Calculated properties

With r²SCAN, we obtain for an O atom (bonded to 2 In and 2 Zn; 3.28 Å from the defect) at an O vacancy holding one H (charge -1; as H on metal; the missing O was bonded to 2 In and 2 Zn; nearest metals In at 1.9 Å, Zn at 2.1 Å, Zn at 2.1 Å, In at 2.2 Å and Zn at 3.5 Å) in amorphous InZnO_x (In/Zn = 1/2) (remark: not checked against measurements; a learned potential made the glass; it may ionize in a larger cell; metals trap two of the electrons, and in HSE06 such forms are almost never as stable as charge +1; without the cell's charged background, about 0.2 eV higher per unit of positive charge; with the core hole its sign may differ) an O 1s BE shift (initial state only) vs. mean O BE of the defect-free film of -0.28 eV and a defect-induced initial-state shift in the O 1s binding energy of the same atom of -0.01 eV. Calculations on an O atom (bonded to 3 In and 1 Ga; 3.02 Å from the defect) at interstitial H (charge -1; as a hydroxyl; nearest metals Ga at 2.4 Å, In at 2.5 Å, In at 2.7 Å, In at 2.9 Å and In at 3.0 Å) in amorphous In-Ga oxide (In:Ga = 2:1) with r²SCAN (remark: not checked against measurements; a learned potential made the glass; the structure isn't a minimum in HSE06; it may ionize in a larger cell; metals trap two of the electrons, and in HSE06 such forms are almost never as stable as charge +1; without the cell's charged background, about 0.2 eV higher per unit of positive charge; with the core hole its sign may differ) yield an O 1s BE shift (initial state only) vs. mean O BE of the defect-free film of -0.27 eV and a defect-induced initial-state shift in the O 1s binding energy of the same atom of -0.28 eV. Calculations on an O atom (bonded to 2 Ga and 1 Zn; 3.93 Å from the defect) at an O vacancy holding one H (charge +1; as H on metal; the missing O was bonded to 1 In, 1 Ga and 2 Zn; nearest metals Zn at 1.9 Å, Zn at 2.0 Å, Ga at 2.4 Å, In at 2.4 Å and Zn at 2.9 Å) in amorphous In-Ga-Zn-O (In:Ga:Zn = 1:3:6) with r²SCAN (remark: not checked against measurements; a learned potential made the glass; without the cell's charged background, about 0.2 eV higher per unit of positive charge; with the core hole its sign may differ) yield an O 1s BE shift (initial state only) vs. mean O BE of the defect-free film of 0.40 eV and a defect-induced initial-state shift in the O 1s binding energy of the same atom of 0.39 eV. Calculations on an O atom (bonded to 3 Ga; 3.65 Å from the defect) at an O vacancy holding one H (charge -1; as H on metal; the missing O was bonded to 3 Ga; nearest metals Ga at 1.6 Å, Ga at 1.9 Å, Ga at 2.1 Å, Ga at 3.2 Å and Ga at 3.4 Å) in Ga$_2$O$_3$ (amorphous) with r²SCAN (remark: not checked against measurements; a learned potential made the glass; metals trap two of the electrons; without the cell's charged background, about 0.2 eV higher per unit of positive charge; with the core hole its sign may differ) yield an O 1s BE shift (initial state only) vs. mean O BE of the defect-free film of 0.10 eV and a defect-induced initial-state shift in the O 1s binding energy of the same atom of 0.06 eV. With r²SCAN, we obtain for an O atom (bonded to 2 In and 1 Ga; 2.83 Å from the defect) at an O vacancy holding one H (charge -1; as H on metal; the missing O was bonded to 1 In and 2 Ga; nearest metals Ga at 1.7 Å, Ga at 2.1 Å, Ga at 2.5 Å, In at 3.2 Å and In at 3.4 Å) in amorphous In-Ga-Zn-O (In:Ga:Zn = 1:2:1) (remark: not checked against measurements; a learned potential made the glass; metals trap two of the electrons, and in HSE06 such forms are almost never as stable as charge +1; includes a lasting rearrangement of the glass; without the cell's charged background, about 0.2 eV higher per unit of positive charge; with the core hole its sign may differ) an O 1s BE shift (initial state only) vs. mean O BE of the defect-free film of -0.26 eV and a defect-induced initial-state shift in the O 1s binding energy of the same atom of -0.03 eV. With r²SCAN, we obtain for an O atom (bonded to 1 Ga and 3 Zn; 3.20 Å from the defect) at an O vacancy (charge 0; the missing O was bonded to 1 Ga and 3 Zn; nearest metals Ga at 1.4 Å, Zn at 1.6 Å, Zn at 2.2 Å, Zn at 2.3 Å and Zn at 3.2 Å) in amorphous Ga-Zn oxide (Ga:Zn = 1:2) (remark: not checked against measurements; a learned potential made the glass; with the core hole its sign may differ) an O 1s BE shift (initial state only) vs. mean O BE of the defect-free film of 0.27 eV and a defect-induced initial-state shift in the O 1s binding energy of the same atom of 0.06 eV. Calculations on an O atom (bonded to 2 In and 1 Zn; 2.55 Å from the defect) at an O vacancy (charge +2; the missing O was bonded to 2 In and 1 Zn; nearest metals Zn at 2.2 Å, In at 2.3 Å, In at 2.4 Å, Zn at 2.7 Å and In at 3.0 Å) in amorphous In-Ga-Zn oxide (In:Ga:Zn = 3:1:2) with r²SCAN (remark: not checked against measurements; a learned potential made the glass; includes a lasting rearrangement of the glass; without the cell's charged background, about 0.2 eV higher per unit of positive charge; with the core hole its sign may differ) yield an O 1s BE shift (initial state only) vs. mean O BE of the defect-free film of -0.07 eV and a defect-induced initial-state shift in the O 1s binding energy of the same atom of 0.14 eV. Calculations on an O atom (bonded to 4 Zn; 2.85 Å from the defect) at an O vacancy holding one H (charge -1; as H on metal; the missing O was bonded to 1 Ga and 2 Zn; nearest metals Ga at 1.5 Å, Zn at 1.5 Å, Zn at 1.9 Å, Zn at 3.1 Å and Zn at 3.2 Å) in amorphous GaZnO_x (Ga/Zn = 1/5) with r²SCAN (remark: not checked against measurements; a learned potential made the glass; it may ionize in a larger cell; metals trap two of the electrons, and in HSE06 such forms are almost never as stable as charge +1; without the cell's charged background, about 0.2 eV higher per unit of positive charge; with the core hole its sign may differ) yield an O 1s BE shift (initial state only) vs. mean O BE of the defect-free film of -0.20 eV and a defect-induced initial-state shift in the O 1s binding energy of the same atom of 0.06 eV. With r²SCAN, we obtain for an O atom (bonded to 2 In and 1 Ga; 3.51 Å from the defect) at interstitial H (charge +1; as a hydroxyl; nearest metals In at 2.5 Å, Ga at 2.5 Å, Zn at 2.9 Å, In at 2.9 Å and In at 3.1 Å) in amorphous In-Ga-Zn oxide (In:Ga:Zn = 5:1:3) (remark: not checked against measurements; a learned potential made the glass; includes a lasting rearrangement of the glass; without the cell's charged background, about 0.2 eV higher per unit of positive charge; with the core hole its sign may differ) an O 1s BE shift (initial state only) vs. mean O BE of the defect-free film of -0.30 eV and a defect-induced initial-state shift in the O 1s binding energy of the same atom of 0.14 eV. Calculations on an O atom (bonded to 4 In; 3.56 Å from the defect) at interstitial H (charge +1; as a hydroxyl; nearest metals Zn at 2.4 Å, Zn at 2.5 Å, In at 2.6 Å, Zn at 2.6 Å and Zn at 3.0 Å) in amorphous InZnO_x (In/Zn = 2/1) with r²SCAN (remark: not checked against measurements; a learned potential made the glass; without the cell's charged background, about 0.2 eV higher per unit of positive charge; with the core hole its sign may differ) yield an O 1s BE shift (initial state only) vs. mean O BE of the defect-free film of 0.11 eV and a defect-induced initial-state shift in the O 1s binding energy of the same atom of -0.05 eV. Calculations on an O atom (bonded to 3 In and 1 Ga; 3.26 Å from the defect) at an O vacancy (charge 0; the missing O was bonded to 2 In and 1 Ga; nearest metals In at 1.3 Å, In at 1.9 Å, Ga at 2.6 Å, Zn at 3.1 Å and In at 3.9 Å) in amorphous In-Ga-Zn-O (In:Ga:Zn = 4:1:1) with r²SCAN (remark: not checked against measurements; a learned potential made the glass; with the core hole its sign may differ) yield an O 1s BE shift (initial state only) vs. mean O BE of the defect-free film of 0.51 eV and a defect-induced initial-state shift in the O 1s binding energy of the same atom of -0.10 eV. With r²SCAN, we obtain for an O atom (bonded to 1 In and 3 Zn; 3.07 Å from the defect) at an O vacancy holding two H (charge +2; as one H on metal and a hydroxyl; the missing O was bonded to 3 In and 1 Zn; nearest metals In at 2.0 Å, Zn at 2.3 Å, In at 2.4 Å, In at 2.8 Å and Zn at 2.8 Å) in amorphous In-Ga-Zn oxide (In:Ga:Zn = 2:1:3) (remark: not checked against measurements; a learned potential made the glass; without the cell's charged background, about 0.2 eV higher per unit of positive charge; with the core hole its sign may differ) an O 1s BE shift (initial state only) vs. mean O BE of the defect-free film of -0.48 eV and a defect-induced initial-state shift in the O 1s binding energy of the same atom of 0.18 eV.